Calculated properties

Task: estimate the HSE06 on r2SCAN geometries result for an O atom (bonded to 1 In and 2 Ga; 3.32 Å from the defect) (the lower in coupling of 2 such) at an O vacancy (charge +2; the missing O was bonded to 2 In and 1 Ga; nearest metals In at 2.1 Å, In at 2.7 Å, Ga at 3.0 Å, Ga at 3.1 Å and Ga at 3.2 Å) in amorphous In-Ga mixed oxide with a molar In-to-Ga ratio of 1:1 (remark: such values missed their lab check; a learned potential made the glass; includes a lasting rearrangement of the glass).
Answer: ¹⁷O C_Q 3.27 MHz

Task: estimate the HSE06 result for Si-site As in alpha-quartz O₂Si (charge 0, spin 1/2, about C2 symmetry, nucleus: As with 4 O at 1.74 to 1.82 Å, part of the defect and with the most spin) (remark: this charge is never the stable one).
Answer: C_Q(⁷⁵As) -76.1 MHz, asymmetry parameter η 0.50, site spin magnetisation (Voronoi-cell integration) 0.401 electrons, N_s↑ − N_s↓ in the atom's PAW sphere 0.166 electrons, p-orbital spin population in the atom's PAW sphere 0.088 electrons and d-orbital spin population in the atom's PAW sphere 0.017 electrons

Task: estimate the r2SCAN result for an O atom (of a hydroxyl; neighbours In at 2.19 Å (which has 5 O), In at 2.25 Å (6 O), In at 2.42 Å (6 O); H at 0.979 Å; 0.98 Å from the defect) at an O vacancy holding two H (charge +2; as one H on metal and a hydroxyl; the missing O was bonded to 4 In; nearest metals In at 2.1 Å, In at 2.2 Å, In at 2.7 Å, In at 3.1 Å and In at 3.5 Å) in amorphous In-Zn mixed oxide with a molar In-to-Zn ratio of 2:1 (remark: such values missed their lab check; a learned potential made the glass).
Answer: ¹⁷O C_Q -6.26 MHz and electric field gradient asymmetry parameter 0.64

Task: estimate the LAK + Boltzmann transport with a constant relaxation time result for nickelphosphide (Ni₃P) (r2SCAN lattice parameters and atomic positions) (remark: the same calculation in r2SCAN missed its lab check on Hall coefficients for a constant mean free path; so anisotropic that a polycrystal's value can lie far from the mean).
Answer: low-field ordinary Hall constant at 295 K for a field applied along the a direction (positive if hole-like) -0.394 ×10⁻¹⁰ m³/C, ordinary weak-field Hall coefficient at 295 K with the field along the c axis (negative for electron-like carriers) 7.51 ×10⁻¹⁰ m³/C and ordinary ⟨R_H⟩ (295 K, B → 0, orientation average) 2.24 ×10⁻¹⁰ m³/C